Computed values

formula, space group, system, theory, remark, result
CaAl2SiO6, Cc, "Ti-for-Al substitution (Ti_Al), Wyckoff 4a (0.3, 0.4, 0.97), at the chemical potential limit that most favors the defect", r2SCAN with HSE06 band edges, further charges may be stable, "formation energy (charge 0, Fermi level at VBM) 1.35 eV"
K2ZrGe2O7, C2/c, "Al-for-Ge substitution (Al_Ge), at the allowed chemical potentials that minimize its formation energy", r2SCAN with HSE06 band edges, further charges may be stable, "formation energy (charge 0, Fermi level at VBM) 1.29 eV; formation energy (charge -1, Fermi level at VBM) 3.16 eV"
potassium metaphosphate (KPO3), P21/c, "S-for-O substitution (S_O), 4e site at (0.27, 0.55, 0.03), most favorable growth conditions for the defect", r2SCAN with HSE06 band edges, further charges may be stable, "formation energy (charge 0, Fermi level at VBM) 0.21 eV"
FeSi4P4, P1, "Ge-for-P substitution (Ge_P), Wyckoff 1a (0.63, 0.4, 0.12), at the chemical potential limit that most favors the defect", r2SCAN with HSE06 band edges, -, "formation energy (charge +1, Fermi level at VBM) 0.59 eV"